DFT results

DFT-HSE06 predicts that the (100) surface of Al2Ga3As2Sb3 in I-4m2, no. 119 (6.3 Å film) has a mean distance to the nearest neighbour of 2.540 Å and a shortest distance between two atoms of 2.448 Å. DFT-HSE06 gives v_{C}[0] (next to 3 Nb and 3 Ta) in NbTaTi2C2 in P3m1, no. 156 (48-atom cell, from the pure elements) (remark: doubtful: it includes the strain energy of another functional's geometry) a formation energy of 2.92 eV. DFT-PBEsol predicts that the (001) surface of Pt2Cu5 in C2/c (13.6 Å film) has a density of states within about 0.2 eV of the Fermi level of 0.419 states/eV per atom. DFT-HSE06 predicts that Br_{Te} (site 4 of 5) in ordered Mg0.2Cd0.8Te in R3m, no. 160 (1 in 20) has a computed widest gap near the Fermi level of 1.371 eV and a computed gap between filled and empty levels of 0.000 eV. DFT-r2SCAN gives P substituting for S in Be2Zn3SSe4 in I-4m2 (1 in 5) a substitution energy of 2.66 eV. DFT-PBEsol predicts that the (010) surface of Au2Rb2SeTe in Amm2, no. 38 (14.0 Å film) (remark: doubtful: the cells may differ in a second way, such as a distortion that only some of them made, so their differences needn't come from the stated change) has an ionization energy of 4.51 eV. PET-OMAD-S (machine-learned potential) predicts that PtHf4S10 in C2/m, no. 12 (remark: doubtful: it includes the strain energy of another functional's geometry) has a formation energy of -1.34 eV per atom. DFT-HSE06 gives the (100) surface of Ti2Ag in I4/mmm (4.4 Å film) (remark: doubtful: it includes the strain energy of another functional's geometry) a surface energy of 2.00 J/m².